Simulation summary

Calculations on YNiSb2 in P4/nmm with DFT-r2SCAN yield an unscreened free-electron (Drude) plasma energy of 4.27 eV, an unscreened plasma energy (minimum over polarisation directions) of 2.47 eV, a lowest plasmon energy of 15.52 eV, a localized surface plasmon resonance quality factor −ε1/ε2 at 633 nm of 0.11, a total solar absorptance of an opaque surface of 40 % and a luminous transmittance of a 10 nm thick film of 34 %.